Ca2MgWN4 [Pmn21, No. 31] by r²SCAN shifted to the HSE06 gap => long-wavelength refractive index 2.21, ε_∞ 4.89, index of refraction at 589 nm 2.30, optical anisotropy Δn in the long-wavelength limit 0.022, Δn at 589 nm 0.031, Abbe number 20
RbAg2InBr6 [R3, No. 146] by r²SCAN+rVV10 shifted to the HSE06 gap => long-wavelength refractive index 1.98, ε_∞ 3.94, index of refraction at 589 nm 2.07, optical anisotropy Δn in the long-wavelength limit 0.006, Δn at 589 nm 0.004, threshold energy for direct absorption of 1 per micrometer 2.94 eV